an unsupported 6-cation-layer (111) slab cleaved from ferroelectric o-Hf<sub>0.5</sub>Zr<sub>0.5</sub>O<sub>2</sub> (Pca21) (polar axis c, Hf and Zr in alternate planes, with 1 × (OH⁻ added on the positive face and H⁺ added on the negative face), doped with 1 Ti for Hf per 45 Å² cell, dopants in the outermost cation layer at the polarization's negative face) was studied in PBEsol on r2SCAN+rVV10 geometries (remark: the same calculation in r2SCAN+rVV10 missed its lab check), where its energy change on moving Ti from the slab centre to this site (negative if favourable) equals -0.269 eV per Ti. Within RPBE on r2SCAN+rVV10 geometries, a wurtzite-type Al<sub>0.86</sub>Sc<sub>0.14</sub>N(0001) layer contacted on both sides by grounded MoSi<sub>2</sub>(110) electrodes (8 cation planes thick, ordered alloy with zigzag chains of the rarer cation, tetragonal MoSi2 strained to fit the film, abrupt single-domain model) (remark: the same calculation in HSE06 missed its lab check; the electrode is strained by up to 7.5%; an electrode reconstructed) is found to have an electron barrier height for polarization directed away from the interface of 1.61 eV, an electron Schottky barrier height with polarization pointing toward the interface of 1.86 eV, an E<sub>F</sub> − E<sub>V</sub> at the interface that the polarisation points away from of 2.01 eV and a hole barrier height for polarization directed toward the interface of 1.75 eV. Within LAK on r2SCAN geometries, cubic BN (F-43m) with S on 3.12% of the N sites (2.7×10²¹ cm⁻³) (periodic array of neutral dopants, at the undoped r2SCAN lattice, no spin-orbit coupling) (remark: not checked against measurements) is found to have a carrier group velocity at the Fermi surface divided by that of the pristine host band, corrected for the array's zone folding of 0.95, a Bloch character of the unfolded band at the Fermi energy of 93 %, a S-projected weight of the band at E<sub>F</sub> of 9.2 % and a fraction of the band on the replaced host atom prior to doping, at the Fermi surface of 1.2 %. The etch step (*NH)SiF2(CH3) + HCl(g) → *NH2 + SiClF2(CH3)(g) (HCl breaking the last Si-N back bond) on α-cristobalite SiO2(101) with 4.9 single silanols per nm² (1.63 nm² cell) was studied in r2SCAN+rVV10 (remark: the saddle covers only a later part of the step), where its change in outward dipole moment per cell from the initial surface to the transition state equals -0.92 e Å. Within LAK on r2SCAN geometries, a Ga atom (bonded to 5 O; 3.80 Å from the defect) at an O vacancy holding two H (charge 0; as two H on metals; the missing O was bonded to 3 Ga; nearest metals Ga at 1.8 Å, Ga at 1.9 Å, Ga at 2.0 Å, Ga at 2.8 Å and Ga at 3.2 Å) in amorphous Ga<sub>2</sub>O<sub>3</sub> (a-Ga<sub>2</sub>O<sub>3</sub>) (remark: such values missed their lab check; a learned potential made the glass) is found to have a quadrupole interaction constant C_Q of the ⁷¹Ga nucleus of 10.8 MHz. Within rev-vdW-DF2, the band of the symmetric Si-C stretch of CH3 bonded to Si (one mode per cell) at the reacting site after the step SiMe2(NMe2)2 → SiMe2(NMe2)* + NMe2* on bare m-HfO<sub>2</sub>(-111) (1.3 nm² supercell) (remark: the product may have lower forms) is found to have an avg. bond length (stretching bonds) of 1.860 Å. Within HSE06 on r2SCAN geometries, a hydroxyl's O at interstitial H (charge -1; with two electrons trapped on metals) in amorphous oxide of Ga and Zn in the atomic ratio 1:5 (remark: such values missed their lab check; a learned potential made the glass; some sites may ionize in a larger cell; most sites include a lasting rearrangement of the glass; most sites are probably less stable than at charge +1) is found to have a magnitude of the ¹⁷O quadrupole coupling constant C_Q (e²qQ/h), mean of 20 sites bonded to 3 Zn of 5.15 MHz. The reaction N-GaCl2* + NH3 → N-GaCl(NH2)* + HCl (co-reactant's ligand exchange; following N-H* + GaCl3 → N-GaCl2* + HCl; the grafted Ga is bonded to one N and one NH2 of the surface) on GaN(10-10) surface with one NH<sub>2</sub> bonded to each topmost Ga atom and one H to each topmost N atom (0.99 nm² surface cell) was studied in rev-vdW-DF2//r2SCAN+rVV10 (remark: r2SCAN+rVV10 missed its lab check on barriers; a higher saddle may lie on the way), where its reaction barrier with respect to the adsorbed initial state equals 0.71 eV, its E(TS) − E(separated reactants) equals 0.28 eV, its reverse activation energy relative to the adsorbed products equals 0.75 eV and its overall barrier for reaction and desorption, taken as the largest uphill energy difference from any earlier to any later state equals 1.49 eV. the gas-phase protolysis WO2Cl2 + CH3C(O)OH → WO2(CH3C(O)O)Cl + HCl was studied in PW6B95-D3(BJ)//ωB97X-D3(BJ) (remark: the same calculation in ωB97M-V missed its lab check on activation energies; a lower saddle may exist), where its enthalpy barrier at 298 K with respect to the free reactants on the singlet potential energy surface equals 24.2 kJ mol⁻¹. Hafnium substituting for yttrium in C-type Y<sub>2</sub>O<sub>3</sub> (charge -1, on the Y site with 6 O at 2.25 to 2.33 Å, atom: O with 3 Y at 2.19 to 2.27 Å and 1 Hf at 2.76 Å, 2.8 Å from the defect) was studied in r²SCAN, where its O Bader charge q (ground state) equals -1.45 e and its change in O Bader charge relative to the perfect crystal equals 0.02 e. a free-standing (110) film of 6 cation layers cut from rutile (P42/mnm) TiO2 (2×1 cell, bare, doped with 2 Ga for Ti and 1 O vacancy per 38 Å² cell, dopants in the outermost cation layer) was studied in one-shot HSE06 on r2SCAN+rVV10 orbitals and geometries (remark: not checked against measurements; one-shot gaps come out too wide in this compound; the k-mesh can miss a band edge), where its depth of the conduction band minimum below the vacuum level of the face near the dopants equals 4.06 eV, its far-side electron affinity equals 4.40 eV and its calculated E<sub>g</sub> (counting any surface states) equals 3.92 eV. Pd on Si's site in zinc-blende SiGe (F-43m) (an ordered alloy, charge -1, spin 1/2, about C1 symmetry, nucleus: Ge with 3 Si at 2.38 to 2.41 Å and 1 Pd at 2.42 Å, 2.42 Å from the atom with the most spin) was studied in r2SCAN on HSE06 geometries (remark: not the lowest state that a search found; the ground state is unsure; sensitive to the k-mesh; rough, as it's sensitive to the k-mesh; the isotropic part lacks core polarization), where its isotropic component of the germanium-73 hyperfine tensor equals -90.6 MHz and its b(⁷³Ge) (hyperfine tensor with A∥ = a + 2b) equals -9.30 MHz. Within r2SCAN ΔSCF, an O atom (bonded to 1 Hf at 1.97 Å and 2 Mo at 2.00 to 2.08 Å; 4.1 Å from the defect's centre; 1.2 Å outside the electrode's outer plane) at Al on Hf's site (3.3 Å into the monoclinic HfO2(010) from the electrode's outer plane) in a stack of monoclinic HfO2(010) between Mo(110) electrodes with 5.6 more O per nm² (remark: atoms' shifts narrowly missed their lab check; one small model of the interface; atoms move off their sites; the oxide's binding energies are probably too high) is found to have an O 1s CEBE (zero at E<sub>F</sub>, scale calibrated to one measured line) of 530.86 eV. Within r2SCAN+rVV10, a C atom (bonded to 3 H and Al; C-Al 1.97 Å) of intact adsorbed AlMe2Cl on bare GaAs(110) (coverage 0.74 per nm²) is found to have a length of the shortest carbon–hydrogen bond of 1.09 Å, a longest C–H bond of 1.10 Å and a height z (z = 0 at the top heavy atom of the adsorbate-free surface) of 1.8 Å. Within HSE06 (relaxed in HSE06), amorphous indium gallium oxide (1:2 In:Ga) with one O replaced by F (original O-site coordination: 1 Ga + 2 In at 1.82, 2.10 and 2.21 Å, respectively) (remark: a learned potential made the glass; not checked against measurements; one site in one model) is found to have a Fermi level, counted upwards from the conduction band minimum, at which the ion takes two electrons and parts into a neutral O vacancy and a distant ion (charge +1) of 0.39 eV. Within HSE, polar orthorhombic (Pca21) ZrO2 with Tb on 12.5% of the cation sites and compensating vacancies on 3.12% of the O sites (stress-free, one quasi-random Zr28Tb4O62 cell, single domain, axis 1 the long one and 3 along the polarization as counted from fluorite) (remark: not checked against measurements; a more distorted form of the stress-free polar phase is lower) is found to have an elastic stiffness constant C<sub>11</sub> of 322 GPa, an elastic stiffness constant C<sub>22</sub> of 368 GPa, an elastic stiffness constant C<sub>33</sub> of 382 GPa, an elastic stiffness constant C<sub>23</sub> of 132 GPa, an elastic stiffness constant C<sub>13</sub> of 106 GPa and an elastic stiffness constant C<sub>12</sub> of 131 GPa. Within ωB97X-D3(BJ), an intermediate in the gas-phase formation of RuH(SiHCl₂)Cl₂(CO)₂ from RuCl₂(CO)₂ and SiH₂Cl₂ via oxidative addition (total spin 0, having both the existing and the new bonds) is found to have an entropy change from the isolated reactants at 298 K and 1 bar of -178.0 J/(mol K), a Ru···Cl separation in the additional bonding contact between the reactants of 2.55 Å, a Mayer bond order for the additional inter-reactant Ru-Cl bond of 0.34, a Cl···Si separation in the additional bonding contact between the reactants of 2.87 Å, a Mayer bond order for the additional inter-reactant Cl-Si bond of 0.19 and a net charge of the first reactant fragment from Hirshfeld population analysis of -0.15 e. Within ωB97M-V//ωB97X-D3(BJ), the gas-phase dissociative electron attachment e⁻ + MgCpPh → MgPh⁻ + Cp (remark: not checked against measurements) is found to have a thermodynamic threshold (T = 0 K) of 2.48 eV. Within HISS, the F_O defect in amorphous InGaZnO<sub>4</sub> with a low mass density of 5.24 g cm⁻³ (remark: a learned potential made the glass; not checked against measurements) is found to have a standard deviation over sites of the Fermi level, counted upwards from the conduction band minimum, at which the ion takes two electrons and parts into a neutral O vacancy and a distant ion (charge +1) of 0.22 eV. Within LAK on r2SCAN geometries, a Ga atom (bonded to 4 O; 3.95 Å from the defect) at an O vacancy holding two H (charge 0; as two H on metals; the missing O was bonded to 3 Ga; nearest metals Ga at 2.0 Å, Ga at 2.1 Å, Ga at 2.5 Å, Ga at 3.4 Å and In at 3.5 Å) in amorphous oxide of In and Ga in the atomic ratio 1:5 (remark: such values missed their lab check; a learned potential made the glass) is found to have a quadrupole interaction constant C_Q of the ⁷¹Ga nucleus of -15.6 MHz. Within r²SCAN, a pair made of aluminum substituting for silicon and titanium substituting for silicon in 4H-SiC (4H polytype, charge -1, on the Si site with 4 C at 1.89 to 1.90 Å and the Si site with 4 C at 1.88 to 1.89 Å, atom: Ti with 4 C at 1.97 to 2.02 Å, part of the defect) is found to have a Ti Bader charge q (ground state) of 1.76 e. Within RPBE, TiO2 (I41/amd) (anatase structure, in shear on (010) along [100], other stresses relaxed) (remark: past the first instability in r2SCAN) is found to have a shear stress (true) at 17.5% applied shear strain of 10.3 GPa, a shear stress (true) at 21% applied shear strain of 12.2 GPa, a shear stress (true) at 24.5% applied shear strain of 14.0 GPa, a shear stress (true) at 28% applied shear strain of 15.4 GPa, a shear stress (true) at 31.5% applied shear strain of 16.5 GPa and a shear stress (true) at 35% applied shear strain of 16.9 GPa. The band of the symmetric Si-C stretch of CH3 bonded to Ru and Si (one mode per cell) at the reacting site after the step SiHMe3 → SiMe3* + H* on clean Ru(0001) (1.0 nm² supercell) was studied in GGA-PBEsol (remark: such values missed their lab check in r2SCAN+rVV10; the product may have lower forms), where its ω<sub>harm</sub> equals 559 cm⁻¹. Within HSE06 on r2SCAN geometries, an In atom (bonded to 5 O; 3.70 Å from the defect) at an O vacancy (charge +2; the missing O was bonded to 4 In; nearest metals In at 2.1 Å, In at 2.2 Å, In at 2.4 Å, In at 2.6 Å and In at 3.5 Å) in amorphous oxide of In and Ga in the atomic ratio 3:1 (remark: such values missed their lab check, which had only other elements; a learned potential made the glass; the structure isn't a minimum in HSE06) is found to have a ¹¹⁵In NQCC (C_Q) of 301 MHz.